Simulation summary

porous organosilicate glass (SiCOH) with a CH3:Si ratio of 2:3 (Si$_{27}$C$_{18}$O$_{45}$H$_{54}$ model), one He atom, TS geometry at one supercell's bottleneck, centred 2.62 Å from the nearest atom of the empty host, with a closest He–H contact of 2.72 Å by r2SCAN+rVV10 (remark: the glass is a bond-switching model) => ω$_{harm}$ of the guest (highest mode, fixed host) 130 1/cm, 2nd highest harmonic frequency from the guest-only partial Hessian 80 1/cm